mBJ gives La3O8Y in Cm, monoclinic a directionally averaged hole effective mass (harmonic mean) of 1.686 mₑ.
LMBJ gives AgBeCuSnTe4 in I-4, tetragonal a directionally averaged hole effective mass (harmonic mean) of 0.266 mₑ.
PBEsol gives Br6InSr2Tl in R3, rhombohedral (remark: doubtful) a directionally averaged hole effective mass (harmonic mean) of 3.523 mₑ.
r²SCAN predicts that ZnB2O4 in Cccm (remark: doubtful) has a directionally averaged hole effective mass (harmonic mean) of 4.666 mₑ.